Computed values

Within r2SCAN+rVV10, SrSbAs in Cmm2 is found to have an ε1 at 633 nm of -5.8 and an Im(ε) at 633 nm of 12. orthorhombic ordered MgIn2.5Ga0.5 in Cmcm, No. 63 was studied in r2SCAN meta-GGA, where its volume-specific absorption cross-section σ_abs/V of a small sphere in H₂O (400–700 nm) equals 4.6 μm²/μm³ and its volume-specific absorption cross-section σ_abs/V of a small sphere in H₂O (700–1350 nm) equals 1.3 μm²/μm³.